Within r2SCAN, Rb20Ge5O4 in I222 is found to have a largest atomic magnetic moment of 0.05 μB, a saturation magnetization of 0.01 T and a magnitude of the spin polarization at the Fermi level of 5 %.
Within r2SCAN, VPd3 in P63/mmc is found to have a largest atomic magnetic moment of 1.70 μB, a saturation magnetization of 0.00 T, a magnitude of the spin polarization at the Fermi level of 0.00 % and an energy of the lowest non-ferromagnetic order relative to the ferromagnetic state of -58 meV per magnetic atom.
Within r2SCAN, TaWC2 in P-6m2 (remark: the magnetic order is undecided) is found to have a largest atomic magnetic moment of 0.12 μB, a saturation magnetization of 0.11 T and a magnitude of the spin polarization at the Fermi level of 12 %.
Within r²SCAN+U, Sr3Fe2Si3O12 in Ia-3d is found to have a largest atomic magnetic moment of 4.08 μB, a saturation magnetization of 0.00 T and an energy of the lowest non-ferromagnetic order relative to the ferromagnetic state of -8 meV per magnetic atom.
Within r²SCAN+rVV10, Cr2Te2Se in P63/mmc is found to have a largest atomic magnetic moment of 3.10 μB, a saturation magnetization of 0.00 T and an energy of the lowest non-ferromagnetic order relative to the ferromagnetic state of -26 meV per magnetic atom.
Cu3MoO6 in Pa-3 was studied in r2SCAN, where its largest atomic magnetic moment equals 0.59 μB, its saturation magnetization equals 0.00 T and its energy of the lowest non-ferromagnetic order relative to the ferromagnetic state equals -31 meV per magnetic atom.
Gd2Si2O7 (gadolinium pyrosilicate) in Fd-3m was studied in r2SCAN, where its largest atomic magnetic moment equals 6.76 μB, its saturation magnetization equals 0.00 T and its energy of the lowest non-ferromagnetic order relative to the ferromagnetic state equals -5 meV per magnetic atom.
Within r2SCAN, MoTc6Co in P-6m2 is found to have a largest atomic magnetic moment of 1.02 μB, a saturation magnetization of 0.00 T, a magnitude of the spin polarization at the Fermi level of 0.00 % and an energy of the lowest non-ferromagnetic order relative to the ferromagnetic state of -9.2 meV per magnetic atom.